Computed values

Mg₃Hg₂ZnTe₆ (P3m1) by PET-OMAD-S (machine-learned potential) => mean atomic volume 32.9 Å³/atom
BaV₂Nb₂O₉ (Cmc2₁) by r2SCAN => largest local magnetic moment (spin contribution) 1.860 μB
RhCo₂ (P-3m1), biaxially strained by +2% in the (0001) plane by SevenNet-l3i5 (machine-learned potential) => mean atomic volume 12.4 Å³/atom
MgCdS₂ (P3m1) by LDA => mean atomic volume 23.0 Å³/atom
InAuPdSn (P3m1) by LDA => density of states N(E) averaged over approximately EF ± 0.2 eV 0.507 states/eV per atom, mean magnitude of the group velocity on the Fermi surface 7.927 10⁵ m/s
Ti₂SiN (R-3m), biaxially strained by +0.75% in the (11-20) plane by PBE => density of states N(E) averaged over approximately EF ± 0.2 eV 0.668 states/eV per atom, mean magnitude of the group velocity on the Fermi surface 3.973 10⁵ m/s, ΔE vs. the undeformed cell 1.245 meV per atom, average in-plane stress (tensile positive) 2.120 GPa
Hf₃Zr₃CN₅ (Cm), uniaxial strain ε = +3% along [100] by TPSS => density of states N(E) averaged over approximately EF ± 0.4 eV 0.271 states/eV per atom, ΔE vs. the undeformed cell 12.62 meV per atom, uniaxial stress (tension positive) 10.77 GPa
CoAg2Al3 (P3m1), spins ferromagnetic by PBEsol => density of states N(E) averaged over approximately EF ± 0.4 eV 0.573 states/eV per atom, spin polarization near the Fermi level -29.56 %, largest local magnetic moment (spin contribution) 1.062 μB
CoNi2Si2 (I4/mmm), at 3 GPa by PBE => density of states N(E) averaged over approximately EF ± 0.2 eV 0.738 states/eV per atom, spin polarization near the Fermi level -8.40 %, largest local magnetic moment (spin contribution) 0.597 μB
W₂Mo₂SSe₇ (Cm), biaxially strained by -0.75% in the (100) plane by PBE+D3(BJ) => lattice parameter a 26.09 Å, lattice constant b 3.237 Å, c lattice constant 5.605 Å, ρ_calc 8.222 g/cm³, mean nearest-neighbour distance 2.493 Å, shortest bond length from W to its first coordination sphere 2.405 Å
spinel zinc thiochromite by revPBE (remark: doubtful: it includes the strain energy of another functional's geometry) => ΔEf -0.71 eV/atom
PbSiP₂ (P3m1), biaxially strained by +0.8% in the (0001) plane by LDA (remark: doubtful: the gap is so narrow that the bands may be crossed or inverted) => computed minimum direct band gap 0.631 eV
Mn₂Ge₂Se₃Te (Pm), uniaxial strain ε = -1.6% along [100] by LDA => density of states N(E) averaged over approximately EF ± 0.2 eV 0.354 states/eV per atom, spin polarization near the Fermi level -10.92 %, largest local magnetic moment (spin contribution) 4.096 μB
calcium titanate (Pm-3m) by PBEsol (remark: without LO-TO splitting) => highest-frequency Γ mode without LO–TO splitting 590 cm-1
CdZn4Se5 (I-4m2), +0.8% uniaxial strain along [110] by PET-OMat-S (machine-learned potential) => mean atomic volume 24.9 Å³/atom
CuPt-ordered In₂PAs, (0001) plane strained biaxially by +2%, remaining dimensions unchanged by PBEsol (remark: without LO-TO splitting) => highest-frequency Γ mode without LO–TO splitting 292 cm-1
elpasolite CLLC by PBEsol => wavenumber of the lowest-lying optical phonon at the Brillouin zone centre (negative if imaginary) 15.43 cm-1, relative permittivity εr (electronic contribution, averaged over directions) 3.025, direction-averaged n(0) 1.739, refractive index difference ne − no 0.000
CoNi₂Si₆ (Immm), biaxially strained by +1.5% in the (001) plane by GFN1-xTB (tight binding) => mean atomic volume 14.6 Å³/atom
Ni₂HfTiO₆ (R3), biaxially strained by +1.6% in the (0001) plane by r2SCAN => total magnetic moment per atom 0.40 μB per atom
InAl₅P₆ (P31m) by PBE => C13 39.16 GPa, C33 161.4 GPa, C44 35.40 GPa, Voigt-Reuss-Hill Poisson ratio ν_VRH 0.269, empirically predicted hardness HV 6.475 GPa, longitudinal sound velocity vl (polycrystalline) 6.985 km s⁻¹
Ag2GaAlO4 (Pc) by SevenNet-0 (machine-learned potential) => ΔEf -1.56 eV/atom
TiNbC₂ (R-3m), +5.4% [1-100]/[11-20] shear strain by r2SCAN => density of states N(E) averaged over approximately EF ± 0.2 eV 0.305 states/eV per atom, mean magnitude of the group velocity on the Fermi surface 6.391 10⁵ m/s, ΔE vs. the undeformed cell 21.13 meV per atom, σ_shear 11.54 GPa
Al₆SbAs₅ (P3m1) by LDA => bulk modulus K 71 GPa
CuCrTe₂ (P-4m2) by LDA => density of states N(E) averaged over approximately EF ± 0.2 eV 0.497 states/eV per atom, spin polarization near the Fermi level 99.73 %, largest local magnetic moment (spin contribution) 2.884 μB
NbVN₂ (P-6), biaxially strained by +1.5% in the (0001) plane by revPBE => density of states N(E) averaged over approximately EF ± 0.4 eV 0.190 states/eV per atom
α-tungsten(VI) oxide (P4/nmm) by PBE => polycrystalline shear modulus in the Voigt-Reuss-Hill approximation 92.02 GPa, VRH-averaged elastic modulus E 229.5 GPa, energy relative to the Pm-3m phase -27.80 meV per atom
BiSbTe4 (C2/m) by PBEsol => lattice parameter a 6.947 Å, lattice constant b 4.546 Å, c lattice constant 11.94 Å, ρ_calc 7.407 g/cm³, mean nearest-neighbour distance 3.078 Å, conventional unit-cell parameter β 90.48 °
Ge3Si (P3m1), -1.5% biaxial strain in the (0001) plane by LDA => ΔE vs. the undeformed cell 6.223 meV per atom, average in-plane stress (tensile positive) -3.229 GPa
LiMn₂Se₄ (Fd-3m) by HSE06 => computed band gap 0.00 eV
Sc₂V₂PtCu (P4/mmm) by PBE => density of states N(E) averaged over approximately EF ± 0.2 eV 0.934 states/eV per atom
Sn3SiGe4 (Cm), +0.5% biaxial strain in the (001) plane by PBEsol => mean atomic volume 26.8 Å³/atom
Hf₂ZrTiN₄ (Cm), biaxially strained by +3% in the (010) plane by PBE => mean atomic volume 11.7 Å³/atom